Simulation summary

r2SCAN+rVV10 predicts that the etch step SF4(g) → F (on 1 Ge) + SF3 (on 1 Ge) (SF4 breaking its S-F bond) on clean Ge(100)-p(2×2) with asymmetric dimers (1.28 nm² cell) has a change in the slab's outward dipole per simulation cell from the unreacted surface to the products before desorption of -0.40 e Å.

r2SCAN+rVV10 predicts that the etch step (*Si)2CF2 + F2(g) → (*Si)CF3 + *SiF (F2 breaking the C-Si back bond; once the site has reacted with 1 F2; C in place of the reacting Si atom) on dimerized Si(100)-(2×1) with one terminal Si-F bond per dimer atom (1.18 nm² cell) has a change in outward dipole moment per cell after the reaction step and removal of any gaseous product, relative to the surface before the step of -0.03 e Å.

r2SCAN+rVV10 predicts that the etch step (*O)3HfF + HF(g) → (*O)2HfF2···*OH (HF adding across the Hf-O back bond; Hf in place of the reacting Si atom) on α-cristobalite SiO2(101) with 4.9 single silanols per nm² (1.63 nm² cell) has a change in the slab's outward dipole per simulation cell from the unreacted surface to the products before desorption of -0.18 e Å.

r2SCAN+rVV10 gives the etch step CF3I(g) → CF2 (on 1 N) + F (on 1 Si) + I (on 1 Si) (CF3I breaking its C-I bond) on bare β-Si3N4(0001) (1.50 nm² cell) (remark: the surface is metastable, as it has a lower form) a change in the slab's outward dipole per simulation cell from the unreacted surface to the products before desorption of 0.15 e Å.